Computed values

CdMgTe2 in No. 26, (110) face, slab thickness = 7.9 Å; BLYP+D3(BJ) (remark: doubtful: it includes the strain energy of another functional's geometry); surface energy: 0.50 J m⁻²
Ag2HgS3SnTe in No. 8, (010) face, slab thickness = 16.3 Å; HISS (remark: doubtful: it includes the strain energy of another functional's geometry); surface energy: 0.27 J m⁻²
Fe6Ge4Zr in No. 166, (0001) face, slab thickness = 13.1 Å; SOGGA (remark: not the ground state; doubtful: it includes the strain energy of another functional's geometry); surface energy: 1.95 J m⁻²
Ag2CuIn4 in No. 12, (001) face, slab thickness = 10.5 Å; r2SCAN; surface energy: 0.67 J m⁻²